Calculated properties

Task: estimate the DFT-LDA result for CdZn$_3$S$_2$Se$_2$ (Pmm2).
Answer: formation energy from the elements -0.72 eV atom⁻¹

Q: What does DFT (PBEsol) give for CaCu$_2$O$_3$ (Cmmm)?
A: The formation energy from the elements is -1.39 eV atom⁻¹.

Q: What does DFT (PBEsol) give for Nb4Co3Ni (Amm2)?
A: The formation energy from the elements is -0.14 eV atom⁻¹.

Q: What does DFT (PBEsol) give for Hg$_7$S$_2$Te$_5$ (R3m)?
A: The formation energy from the elements is -0.12 eV atom⁻¹.

Q: What does DFT (PBEsol) give for La4PTe3 (R-3m)?
A: The formation energy from the elements is -1.63 eV atom⁻¹.

Task: estimate the HSE06+D3(BJ) result for C10H18Br2N4Te2Sn (P-1) (remark: doubtful: it includes the strain energy of another functional's geometry).
Answer: formation energy from the elements -0.14 eV atom⁻¹

Q: What does vdW-DF-cx give for MnSTe (F$\bar{4}$3m)?
A: The formation energy from the elements is -0.65 eV atom⁻¹.

Task: estimate the r2SCAN meta-GGA result for Mn$_4$Fe$_2$GaGe (Pmmm) (remark: doubtful: it includes the strain energy of another functional's geometry).
Answer: formation energy from the elements -0.02 eV atom⁻¹

Task: estimate the r2SCAN meta-GGA result for Fe3Si2 (R-3m) (remark: doubtful: it includes the strain energy of another functional's geometry).
Answer: formation energy from the elements -0.13 eV atom⁻¹

Q: What does r2SCAN meta-GGA give for CaIrFeP$_2$ (I$\bar{4}$m2)?
A: The formation energy from the elements is -0.80 eV atom⁻¹.

Q: What does r2SCAN meta-GGA give for Pd$_5$P (Cmme)?
A: The formation energy from the elements is -0.14 eV atom⁻¹.

Task: estimate the MS1 result for Ti$_3$Cu$_2$Ga$_3$ (P$\bar{6}$2m) (remark: doubtful: it includes the strain energy of another functional's geometry).
Answer: formation energy from the elements -0.37 eV atom⁻¹

Q: What does PET-OMAD-S (machine-learned potential) give for Zr$_2$RuPt$_3$Si$_4$ (P$\bar{4}$m2)?
A: The formation energy from the elements is -0.97 eV atom⁻¹.

Q: What does r²SCAN+rVV10 give for PbZrTi$_2$O$_7$ (P2$_1$/m) (remark: doubtful: it includes the strain energy of another functional's geometry)?
A: The formation energy from the elements is -3.14 eV atom⁻¹.

Q: What does DFT-LDA give for Ge6O (P-31m) (remark: doubtful: it includes the strain energy of another functional's geometry)?
A: The formation energy from the elements is 0.05 eV atom⁻¹.

Q: What does optPBE-vdW give for CrBrI$_2$ (Ama2) (remark: not the ground state)?
A: The formation energy from the elements is -0.85 eV atom⁻¹.